First-principles data

Compound  Symmetry  Theory  Calculated E_gap [eV]
silicon ditelluride  C2/c, monoclinic  PBEsol+D3  0.00